Computed values

Task: estimate the r²SCAN + SOC result for holes in K2Pt(IO3)6 [R-3] (remark: The holes are so heavy that they may hop rather than move in bands, which the calculation assumes).
Answer: Seebeck coefficient at 600 K (doping 1e+18 per cm³) 728 μV/K, Seebeck coefficient at 600 K (doping 1e+19 per cm³) 529 μV/K, Seebeck coefficient at 600 K (doping 1e+20 per cm³) 330 μV/K and Seebeck coefficient at 600 K (doping 1e+21 per cm³) 121 μV/K